cubic Cu (space group Fm-3m), free-standing (111) slab, 0.62 nm thick,, 3 layers of atoms, upper face decorated with ordered hydrogen adatoms at an areal density of 9 nm⁻² by PBEsol on rescaled r²SCAN geometries -> DOS(EF) normalised by the number of atoms in the conductor 0.251 states/(eV atom)
dissociative attachment process e + ReOBr → Br⁻ + ReO in the gas phase by CCSD(T)//ωB97X-D3(BJ) (remark: not checked against measurements; some of this molecule's thresholds have a large triples correction; a ground state's spin is unsure; lacks the spin-orbit correction) -> thermochemical threshold at 0 K 0.59 eV